| compound | symmetry | case | functional | remark | result |
|---|---|---|---|---|---|
| tetragonal yttrium palladium germanide (Y2PdGe2) | P4/mbm, No. 127 | (100) surface plane, 13.5 Å film | HSE | doubtful: it includes the strain energy of another functional's geometry | surface energy γ 1.27 J m-2 |
| Nb3Zn | Pm-3n | Ga substituting for Zn, 1 in 8 | PET-MAD-S 1.6 (machine-learned potential) | - | energy of substitution -0.90 eV |
| Ru2Co2CuAl5 | P4/mmm | - | GGA-PBEsol | doubtful | electronic DOS in a window of about ±0.2 eV centered on the Fermi energy 0.401 states/eV per atom |
| orthorhombic yttrium manganese silicide (YMn4Si2) | Cmmm, No. 65 | (100) surface plane, 9.6 Å film | r²SCAN-L | doubtful: it includes the strain energy of another functional's geometry | surface energy γ 2.48 J m-2 |
| cubic titanium ruthenium cobalt germanide (TiRuCoGe) | F-43m, No. 216 | (110) surface plane, 8.4 Å film | r²SCAN | doubtful | electron work function 4.33 eV |
| tetragonal Ga-Sn-Bi compound GaSn2Bi | I-42d, No. 122 | - | GGA-PBEsol | - | electronic DOS in a window of about ±0.4 eV centered on the Fermi energy 0.180 states/eV per atom; G_VRH 18.21 GPa; Young's modulus (Voigt–Reuss–Hill average) 47.59 GPa; elastic modulus C11 57.68 GPa; elastic modulus C12 32.70 GPa; elastic modulus C13 32.46 GPa |
| monoclinic tantalum vanadium carbide (TaV5C4) | C2/m, No. 12 | (100) surface plane, 18.4 Å film | r²SCAN | - | average nearest-neighbor distance 2.018 Å; distance between the top and bottom atomic planes of the slab 16.84 Å; smallest interatomic separation 1.959 Å |
| triclinic potassium tin selenide (K2SnSe3) | P-1, No. 2 | - | DD-r²SCANH | - | calculated widest gap in the density of states around E_F 3.627 eV; calculated E_gap (HOMO-LUMO) 3.627 eV |